Crystal, Space group, Functional, Remark, E_f [eV per atom]
Au₄Ge₄Bi₃Sb, P3m1, TPSS, doubtful: it includes the strain energy of another functional's geometry, 0.08
ZnSnTeO₆, P312, r2SCAN, -, -1.40
Zn₃Al₅, Cmmm, SCAN, -, 0.00
Ti4CoSi, I422, MACE-MPA-0 (machine-learned potential), -, -0.46